compound, symmetry, case, method, remark, result
adsorbate-free β-Ga2O3(010), -, "C atom (bonded to H and 2 C; one of 3 alike) of intact adsorbed pyridine, adsorbate coverage of 0.73 per nm²", r2SCAN+rVV10, "the surface is metastable, as it has a lower form", r(C-H) 1.08 Å; minimum C–C bond length 1.38 Å; max. C-C bond distance 1.39 Å; z coordinate relative to the highest non-hydrogen atom of the slab without adsorbate 2.7 Å
amorphous HfO2 with 6.7 OH per nm², -, "C atom (in C4H12HfN2; bonded to 3 H and N; one of 4 alike) of the adsorbed product of the step O-H* + O-Hf(NMe2)3* → (O)2Hf(NMe2)2* + HNMe2 (earlier: Hf(NMe2)4 binds at O-H and loses NMe2 as HNMe2), coverage 0.84 per nm²", PBEsol ΔSCF on r2SCAN+rVV10 geometries, "not checked against measurements; one small patch, and a learned potential made the glass; the product may have lower forms", "C 1s core-level shift (CLS) vs. C bonded to 3 H and N in gas-phase TDMAH, averaged over 8 such atoms -1.33 eV"
Ti3AlC(001)/m-HfO2(001)/Ti3AlC(001) stack, -, O atom (bonded to 3 Hf at 2.01 to 2.22 Å; 2.9 Å from the defect's centre; 4.8 Å into the monoclinic HfO2(001) from the electrode's outer plane) at Cl on O's site (2.2 Å into the monoclinic HfO2(001) from the electrode's outer plane) in a stack, PBEsol ΔSCF on r2SCAN geometries, atoms' shifts narrowly missed their lab check; one small model of the interface; the stack's own moments are left out, "defect-induced shift in the O 1s binding energy of the same atom -0.22 eV; O 1s binding-energy shift excluding final-state screening, vs. the same atom with no defect -0.29 eV; ΔEB^final(O 1s), screening term only, vs. the same atom without the defect 0.07 eV"
non-crystalline In-Ga oxide of metal composition In:Ga = 1:5, -, "O atom (bonded to 3 Ga; 3.00 Å from the defect) at an O vacancy holding two H (charge +2; as one H on metal and a hydroxyl; the missing O was bonded to 3 Ga; nearest metals Ga at 1.9 Å, Ga at 2.2 Å, Ga at 2.3 Å, In at 3.5 Å and Ga at 3.7 Å)", HSE06 on r2SCAN geometries, such values missed their lab check; a learned potential made the glass, nuclear quadrupole coupling constant C_Q of ¹⁷O 6.50 MHz
amorphous In-Ga-Zn oxide (In:Ga:Zn = 1:2:1), -, "O atom (of a hydroxyl; neighbours In at 2.16 Å (which has 5 O), In at 2.24 Å (5 O), In at 2.65 Å (5 O); H at 0.974 Å; 0.97 Å from the defect) at an O vacancy holding two H (charge +2; as one H on metal and a hydroxyl; the missing O was bonded to 2 In, 1 Ga and 1 Zn; nearest metals Zn at 2.0 Å, In at 2.2 Å, In at 2.3 Å, Ga at 2.5 Å and In at 3.4 Å)", HSE06 on r2SCAN geometries, such values missed their lab check; a learned potential made the glass, nuclear quadrupole coupling constant C_Q of ¹⁷O -5.97 MHz; EFG tensor asymmetry 0.82
gaseous WOCl4(OMe2), -, name: tetrachloro(dimethyl ether)oxotungsten, binary-encounter-Bethe (BEB) theory on G0W0 levels//ωB97X-D3(BJ), not checked against measurements, maximum total EI cross section 27.5 Å²; energy of the electron-impact ionisation cross-section maximum 74 eV
the reaction SiH3N(CH3)2* → N(CH3)2* + SiH3* on Co/Si-terminated CoSi(100) precovered with 13.7 Si per nm², -, 1.17 nm² cell, RPBE//rev-vdW-DF2, -, Ea from the adsorbed reactant 0.48 eV; energy of the activated complex relative to the reactant in the gas phase 0.44 eV
ordered Hf0.5Zr0.5O2, "Pc, no. 7", "F substituting for O adjacent to Sr substituting for Hf, ferroelectric orthorhombic phase with alternating (001) planes of Hf and Zr, q = -1, at the O site neighboring 2 Hf at 2.04–2.13 Å and 1 Zr at 2.17 Å", DFT-r2SCAN, such values missed their lab check, "O 1s initial-state CLS (binding-energy scale, perfect-crystal reference) of one atom at a distance of 2.4 Å from the defect centre -0.56 eV; O 1s initial-state CLS (binding-energy scale, perfect-crystal reference) of one atom at a distance of 2.6 Å from the defect centre -0.40 eV; O 1s initial-state CLS (binding-energy scale, perfect-crystal reference) of one atom at a distance of 2.7 Å from the defect centre -0.05 eV; O 1s initial-state CLS (binding-energy scale, perfect-crystal reference) of one atom at a distance of 2.8 Å from the defect centre -0.52 eV; O 1s initial-state CLS (binding-energy scale, perfect-crystal reference) of one atom at a distance of 2.9 Å from the defect centre -0.57 eV; O 1s initial-state CLS (binding-energy scale, perfect-crystal reference) of one atom at a distance of 3.0 Å from the defect centre -0.05 eV"
H-saturated 4H-SiC(000-1) (one H on each topmost C) after 2.0 HCl/nm² of adsorption, -, "reaction HCl(g) → HCl(surface, split or whole), A = 0.98 nm² per surface cell", HSE06//r2SCAN+rVV10, "r2SCAN+rVV10 missed its lab check on metals; a rebuilt layer, which a real surface needn't reach; on the hexagonally stacked one of this polytype's two terraces", ΔEr averaged over coverage from 0 to this value -0.20 eV; mean energy of reaction for raising the coverage from 1.0 per nm² to this value -0.13 eV
zinc blende AlN with Nd on 4.17% of the cation sites, -, "stress-free, one quasi-random Al46Nd2N48 cell", HSE06 on r2SCAN+rVV10 geometries, this method missed its lab check; 4f levels left out, calculated electronic band gap (counting any defect levels) 4.18 eV
gas-phase proton-transfer reaction BH2Br + H2 → BH3 + HBr, -, -, CCSD(T)//ωB97X-D3(BJ), -, enthalpy change of the reaction at 298 K 77.7 kJ/mol
Sn_4 cluster on monolayer MoSe2, -, "lowest total energy among the structures sampled, no cluster-surface reaction", r2SCAN+rVV10, "this method missed its lab check; a much lower form may have been missed; the heaped form may be barely stable, or a saddle; the flat form isn't level", "Eb = [n E_adatom/slab − E_cluster/slab − (n − 1) E_slab]/n 1.40 eV; adatom detachment energy (one atom, final state an isolated adatom) 2.16 eV; cohesive energy per atom of the adsorbed cluster, including its bonding to the surface, vs. free atoms (positive = bound) 2.52 eV; energy required to break up into separate 2- and 2-atom clusters on the surface 2.43 eV"
MgCp2 adsorbed on bare InP(110), -, "intact molecule, surface coverage 0.68 nm^-2", rev-vdW-DF2//r2SCAN+rVV10, "the same calculation in r2SCAN+rVV10 missed its lab check; partly dissociated, with a bond stretched by over 18%", adsorption energy (negative if bound) -1.02 eV
CH3CH(CH3)OH* → CH3CH(CH3)O* + H* on Rh(111) precovered with 3.0 PF3/nm², -, lateral cell area: 1.01 nm², optB88-vdW//rev-vdW-DF2, the same calculation in rev-vdW-DF2 missed its lab check on clean surfaces' barriers, "Ea from the adsorbed reactant 0.93 eV; ETS(covered) − ETS(clean), both relative to the gas phase -0.15 eV"
amorphous In-Zn oxide (In:Zn = 1:3), -, "O atom (bonded to 4 Zn at 1.93 to 1.99 Å), defect-free, quenched sample 6", r2SCAN with semicore states, such values missed their lab check; a learned potential made the glass, nuclear quadrupole coupling constant C_Q of ¹⁷O -1.67 MHz
"amorphous multicomponent oxide with In, Ga and Zn cations in a mole ratio of 2:1:2", -, "Ga atom (neighbours O at 1.91, 1.93, 1.94 and 2.08 Å; H at 1.68 Å; nearest metal In at 2.96 Å; 1.58 Å from the defect) at an O vacancy holding one H (charge 0; as H on metal; the missing O was bonded to 2 In and 1 Ga; nearest metals Ga at 1.6 Å, In at 1.7 Å, Ga at 3.3 Å, In at 3.4 Å and Zn at 3.5 Å)", HSE06 on r2SCAN geometries, a learned potential made the glass; it may ionize in a larger cell; this form is never the stable one in HSE06, atomic s spin population ρs in the PAW sphere -0.005 electrons; l = 1 projected spin population in the atom's PAW augmentation sphere 0.002 electrons; d contribution to the atomic spin moment inside the PAW sphere 0.011 electrons
Al(CH3)3_ads + WO2Cl2_ads → Al(CH3)3Cl_ads + WO2Cl_ads over W(110), -, -, harmonic transition-state theory on rev-vdW-DF2, "this method missed its lab check on barriers; a pose with a barely broken bond is lower; close to its periodic image, so may depend on the cell's size; only an estimate, as no saddle converged; further bonds break past the saddle", "200 °C forward rate constant per site at unit coverages, log10(k/s⁻¹) -4.7; 300 °C forward rate constant per site at unit coverages, log10(k/s⁻¹) -1.5; 400 °C forward rate constant per site at unit coverages, log10(k/s⁻¹) 0.7"
amorphous In-Ga oxide (In:Ga = 3:1), -, "In atom (bonded to 6 O at 2.05 to 2.31 Å), defect-free, quenched sample 7", LAK on r2SCAN geometries, "such values missed their lab check, which had only other elements; a learned potential made the glass", C_Q(¹¹⁵In) 259 MHz
encounter complex in the gas-phase protolytic reaction of RuCl4 with N2H4 yielding Ru(NH2NH)Cl3 and HCl, -, multiplicity = 1, ωB97X-D3(BJ), -, sum of Hirshfeld charges on the atoms of the first reactant -0.22 e
Mo(110)/w-Ga0.67Sc0.33N(0001)/Mo(110) capacitor in short circuit, -, "8 cation planes, ordered alloy with the minority cation along zigzag chains, strained bcc Mo electrodes (film lattice), single ferroelectric domain", r2SCAN+rVV10, not checked against measurements; the electrode is strained by up to 5.2%; an interface reacted, "out-of-plane zero-field polarization of the structure at the film center, relative to the layered hexagonal phase 116.5 μC/cm²; D at the film center 116.9 μC/cm²; perpendicular strain ε⊥ at the centre of the film, measured from bulk with the same in-plane lattice 0.3 %"
amorphous InGaZnO4 with 6.9 OH per nm², -, "band of the C-C stretch of CH3 bonded to C (one mode per cell) at the reacting site before the step O-H* + O-ZnEt* → (O)2Zn* + C2H6 (earlier: ZnEt2 binds at O-H and loses Et as C2H6), 1.2 nm² cell", rev-vdW-DF2, "such values missed their lab check in r2SCAN+rVV10; one small patch, and a learned potential made the glass", harmonic normal-mode frequency 997 1/cm
monoclinic zirconium oxide, -, "Ga substituting for Zr adjacent to a vacant O site, S = 1/2 center of charge +2 and roughly C1 symmetry, on the O site coordinated by 3 Zr at 2.09 Å on average", PBEsol on HSE06 geometries, -, integrated spin density summed over all Ga sites -0.01 electrons; integrated spin density summed over all O sites 1.03 electrons; integrated spin density summed over all Zr sites -0.02 electrons
SiBr2I adsorbate on a Sc/Si-terminated ScSi(010) slab (bulk axes c < a < b), -, -, r2SCAN+rVV10//rev-vdW-DF2, "the same calculation in rev-vdW-DF2 missed its lab check; some starts fell apart, so it may be short-lived", "formation energy referenced to gas-phase HBr, SiH4, HI and H2 -5.09 eV"
amorphous HfO2 on monolayer MoS2, -, S atom (bonded to 3 Mo at 2.39 to 2.40 Å; 2.9 Å from the defect's centre; 1.5 Å into the monolayer MoS2 from the interface) at an O vacancy (charge +2; 1.1 Å into the amorphous HfO2 from the interface) in a stack, r2SCAN ΔSCF on HSE06+D3(BJ) geometries, atoms' shifts narrowly missed their lab check; one small model of the interface; the defect has rebonded away from its first site, "S 2p core-level binding energy shift, referenced to the mean line inside monolayer MoS2 without the defect 0.17 eV"
F-covered GaN(0001) having three F atoms for each four uppermost Ga, -, "ligand transfer F* + SiCl2(CH3)2 → Cl* + SiFCl(CH3)2, which hands Cl to a top Ga atom (originally bonded to 3 N and 3 F), A = 1.40 nm² per surface cell", transition-state theory on r2SCAN+rVV10, this method missed its lab check on barriers; a higher saddle may lie on the way; other bonds change too; the polar slab has an unscreened field; the products lie above the transition state, log10(k/s⁻¹) from the adsorbed state at 150 °C 7.7; log10(k/s⁻¹) from the adsorbed state at 250 °C 8.7; log10(k/s⁻¹) from the adsorbed state at 350 °C 9.3
β-trisilicon tetranitride, -, "Re substituting for Si, charge +2, spin 1/2, about Cs symmetry, nucleus: Si with 4 N at 1.70 to 1.78 Å, 3.03 Å from the atom with the most spin, mean of 2 alike", DFT-HSE06, the isotropic part lacks core polarization, isotropic hyperfine interaction with the ²⁹Si nucleus -22.6 MHz; anisotropic ²⁹Si hyperfine constant b (A∥ = a + 2b) -2.50 MHz
"amorphous multicomponent oxide with In, Ga and Zn cations in a mole ratio of 10:1:1", -, "In atom (with a share of the trapped electrons; neighbours O at 2.11, 2.14, 2.26 and 2.27 Å; nearest metal In at 3.11 Å; 1.75 Å from the defect) at an O vacancy with one H 3.1 Å away (charge -1; as H on metal; the missing O was bonded to 4 In; the metals nearest to the vacant site are In at 1.7 Å, In at 1.9 Å, In at 2.2 Å, In at 3.1 Å and In at 3.7 Å)", HSE06 ΔSCF on r2SCAN geometries, "not checked against measurements; a learned potential made the glass; it may ionize in a larger cell; metals trap two of the electrons, and in HSE06 such forms are almost never as stable as charge +1; without the cell's charged background, about 0.2 eV higher per unit of positive charge", In 3d binding energy relative to the average for indium in the defect-free film -0.71 eV
rhombohedral LaAlO3, R-3c, "Sr on La's site, net spin 1 μB at charge 0 and 0 μB at charge -1", DD-r2SCAN, -, configuration coordinate displacement ΔQ for the 0/-1 transition 2.61 amu^½ Å; maximum displacement of any atom between the q = 0 and q = -1 geometries 0.12 Å
"a 5-atom In cluster on bare Si(100), with buckled dimers (p(2×2))", -, unreacted with the surface, rev-vdW-DF2, the same calculation in r2SCAN+rVV10 missed its lab check; the flat form isn't level, energy change on going from the flat-lying to the heaped or upright form 0.27 eV
reaction Ti(CH3)2Cp2* → Ti(cyclo[CCHCHCHCH])(CH3)2(Cp)* + H* on Si-terminated C54-TiSi2(111) precovered with 8.8 Cl per nm², -, lateral cell area: 1.82 nm², harmonic transition-state theory on optB88-vdW//rev-vdW-DF2, "the same calculation in rev-vdW-DF2 missed its lab check on clean surfaces' barriers; the surface itself rearranges; the layer rearranges into a lower form than its reference; the barrier may be far too high, as the path may not begin at the reactant's lowest pose; counts from the reactant's rearranged layer; the top may be too high, as its layer is in a higher form than the reactant's; may include a further rebuilding of the surface; may be too fast, as any rise to the separated fragments isn't counted", lg(k_fwd/s⁻¹) at 200 °C -15.5; lg(k_fwd/s⁻¹) at 300 °C -10.4; lg(k_fwd/s⁻¹) at 400 °C -6.8
hafnium monocarbide (HfC), "Fm-3m, no. 225", "Rh substituting for C, chemical potentials bounded by the elemental phases or spontaneous vacancy formation, competing compounds not considered", DFT-r2SCAN, not checked against measurements, heat of solution of bulk rhodium at the Hf-rich limit 3.47 eV; heat of solution of bulk rhodium at the C-rich limit 4.91 eV
ferroelectric LiNbO3, R3c, Cu on Nb's site, DD-RSH-CAM, -, distance between Cu and its nearest neighbor O in the +4 charge state 1.85 Å; displacement of Cu from the lattice site in charge state +4 0.78 Å; distance between Cu and its nearest neighbor O in the +3 charge state 1.86 Å; displacement of Cu from the lattice site in charge state +3 0.74 Å; distance between Cu and its nearest neighbor O in the +1 charge state 1.94 Å; displacement of Cu from the lattice site in charge state +1 0.56 Å